Calculated properties

When the formation of HCO* and OH* from HCOOH* on rhodium (111) precovered with CO at an areal density of 6.0 × 10¹⁴ cm⁻² (1.01 nm² cell) is calculated with RPBE//rev-vdW-DF2 (remark: the barrier may be too high, as the path starts above the reactants' lowest state; any barrier to entering the layer is left out), the transition-state energy referenced to the vapour-phase reactant is 0.86 eV.